Simulation summary

Ga8TeSe3S4, sheet | HSE06 (remark: doubtful: it includes the strain energy of another functional's geometry) | mixing energy relative to isostructural Ga2SeS and Ga2TeS sheets 3.057 meV per atom
Al2InN6Sc3 (Cm) | PET-MAD-S 1.6+D3(BJ) (machine-learned potential) | G_Hill 123.7 GPa | modulus of elasticity (Hill average) 304.7 GPa | ω_max(Γ) of the simulation cell 760.3 cm⁻¹ | mixing energy relative to ScInN2 and ScAlN2 in the Cm structure 66.15 meV per atom | Hill-averaged Poisson ratio 0.232 | longitudinal sound speed in the polycrystalline material 8.325 km/s
CsInTe3(010) surface (P21/c), 6.6 Å thick film | HSE06@PBE | CBM depth below vacuum 2.6 eV
α-CaH2, neutral hydrogen-site vacancy (11-fold site), supercell of 48 atoms | PBE | total spin magnetic moment of the cell 1 μB | maximum local spin moment 0.030 μB
BCFe (P63mc) | PBEsol | net spin moment 0.9 μ_B/atom
GeSi4(100) surface (C2/m), slab thickness 11.3 Å, H-passivated | PBE | VBM depth below vacuum 4.8 eV
GeHf4O16Si2Sn (P-4m2), neutral oxygen-site vacancy (site 3 of 4), supercell of 24 atoms | HSE06@PBE | calculated widest gap in the density of states around EF 3.383 eV | calculated gap between the highest occupied and lowest unoccupied levels 3.383 eV
MnNiP (P-62m), neutral P-on-Mn antisite, 27-atom cell, from the pure elements | r²SCAN (remark: doubtful: it includes the strain energy of another functional's geometry) | E_f 2.9 eV
YAgSe2 (P3m1), (11-20) surface, 4.1 Å film | LDA | VBM depth below vacuum 5.6 eV
Ti3CN2 (P-1), As substituting for N (site 3 of 3), 1 in 12 | r²SCAN | cell length a 4.320 Å | b 5.294 Å | unit-cell parameter c 6.110 Å | mean distance between the dopant and its 6 nearest neighbours 2.358 Å | per-atom volume change ΔV/V0 4.250 %
AsCdPTi (R3m) | PBEsol | bulk elastic modulus 62 GPa
AlAsIn2Sb2(100) surface (Imm2), 8.8 Å thick film | HSE06 | calculated band gap 1.4 eV
Nb2WMoSe8 (Pmm2), Cl substituting for Se (site 2 of 4), 1 in 16 | LDA | density of electronic states g(E) within roughly 0.4 eV on either side of the Fermi level 0.316 states/eV per atom
Al13Os4 (P-1), cadmium substituting for aluminum (site 7 of 7), substituted fraction x = 1/26 | SevenNet-l3i5 (machine-learned potential) | ΔE_sub 1.3 eV
FeAsS (P21/c), (001) surface, 5.3 Å film | PBE (remark: doubtful) | surface energy σ 0.9 J/m²
MgCdZn2S4 (P3m1), (11-20) surface, 5.9 Å film | PBE | calculated lowest direct bandgap 2.949 eV